DFT results

formula & space group & theory & bulk modulus B_0 [GPa] \\
\hline
DyCu2Si2 & I4/mmm & r²SCAN & 127 \\
CsFe4As2 & R-3m & r²SCAN & 60 \\